Computed values

Compound, Symmetry, System, Functional, Remark, "Slope of the formation energy with tensile biaxial strain in the (001) plane (charge -1, Fermi level at the valence band top) [meV/%]", "Slope of the formation energy with tensile strain under uniaxial stress along [100] (charge -1, Fermi level at the valence band top) [meV/%]"
monoclinic HfO2, P21/c, "Lu on Hf's site next to Nb on Hf's site, in its lowest form at each charge", HSE, the supercell may bias an open shell's anisotropy; not checked against measurements, -93, -61